1. 2H-WSe<sub>2</sub>, V<sub>W</sub>-O<sub>Se</sub> complex, 2H polytype, at the measured lattice, charge -3, Cs symmetry, atom: the defect's O, with 2 W as neighbours: r2SCAN W–O–W bond angle 99 °